Calculated properties

Q: What does HSE06 give for orthorhombic CuScSrTe₃ (space group Cmcm)?
A: The calculated E_gap is 1.01 eV.

Q: What does PBEsol give for orthorhombic Pt₃Co₂ (space group Fmmm) (remark: doubtful: it relaxed to a cell whose proportions differ from the given one's by over 8%)?
A: The density of states within about 0.4 eV of the Fermi energy is 1.090 states/eV per atom, the spin polarization near EF is -46.90 %, the shear modulus (VRH average) is 119.5 GPa, the Young's modulus (Voigt–Reuss–Hill average) is 310.8 GPa, the elastic tensor component C11 is 482.2 GPa and the elastic tensor component C12 is 118.0 GPa.